Simulation summary

Within r²SCAN+rVV10, a surface Hf atom (bonded to 4 O and 2 F, and to S of the adsorbate; 1.0 Å below the adsorbate-free surface's top heavy atom) beside intact adsorbed EtSH on HfO2(001) (monoclinic, fluorinated, bridging F: 7.6 nm⁻²) (coverage 0.95 per nm²) (remark: one of several forms of this termination; the surface is metastable, as it has a lower form) is found to have a smallest bonded Hf–O distance of 1.94 angstrom, a longest Hf–O bond length of 2.25 angstrom, a smallest bonded Hf–F distance of 2.10 angstrom, a longest Hf–F bond length of 2.17 angstrom and a surface–adsorbate Hf–S bond length of 2.75 angstrom.